DFT results

formula  space group  theory  barrier height ΔE for switching the polarization from +P to −P [meV/atom]
Ag2InS2Cl  Cmc21  r2SCAN+rVV10, an upper bound  63.8
CsLaGeTe4  P21  r2SCAN, an upper bound  13.8
LiAlSi2O6  P21  r2SCAN, an upper bound  12.6